Calculated properties

formula, system, method, length of the new Fe-O bond in the product [Å]
hydroxylated α-cristobalite SiO2(101) with 4.9 single silanols per nm², "reaction O-Fe(iPr-amd)* + HCOOH → O-Fe(O2CH)* + HiPr-amd (co-reactant's ligand exchange; following O-H* + Fe(iPr-amd)2 → O-Fe(iPr-amd)* + HiPr-amd; the grafted Fe is bonded to one O and one OH of the surface; iPr-amd = N,N'-diisopropylacetamidinato), A = 1.63 nm² per surface cell", r²SCAN+rVV10, 2.10
"hydroxylated α-Al2O3(0001), with 15.3 bridging OH per nm²", "reaction O-H* + Fe(iPr-amd)2 → O-Fe(iPr-amd)* + HiPr-amd (first ligand exchange; iPr-amd = N,N'-diisopropylacetamidinato), 1.37 nm² cell", r²SCAN+rVV10, 1.85